Calculated properties

Within r2SCAN+rVV10, Rb2NaP (P63/mmc, No. 194) is found to have a m*_DOS (electrons) of 0.18 m₀, a CB effective density of states at 300 K of 1.9e+18 cm^-3, an energy separation to the next conduction band of 1.92 eV, a m_h of 3.3 m₀, a hole DOS mass m_dh of 7.2 m₀ and an effective DOS N_v (T = 300 K) of 4.8e+20 cm^-3.
Ti3CoAl2C (Fd-3m) was studied in DFT-r2SCAN, where its Ti 3d projected DOS at the Fermi level (states/eV per Ti atom) equals 1.48, its Co 3d projected DOS at the Fermi level (states/eV per Co atom) equals 0.84, its Al 3p projected DOS at the Fermi level (states/eV per Al atom) equals 0.47 and its C 2p projected DOS at the Fermi level (states/eV per C atom) equals 0.11.
Within r2SCAN+U, K4CuSi2O7 (P-1, No. 2) is found to have an enthalpy of formation of -2.35 eV per atom.
Within DFT-r2SCAN, Er2Cu(SO4)2(TeO3)2 (P-1, No. 2) is found to have a m*_DOS (electrons) of 19 m₀, a CB effective density of states at 300 K of 2.1e+21 cm^-3, an energy separation to the next conduction band of the same spin of 2.13 eV, a hole DOS mass m_dh of 17 m₀, an effective DOS N_v (T = 300 K) of 1.8e+21 cm^-3 and an energy separation to the next valence band of the same spin of 0.32 eV.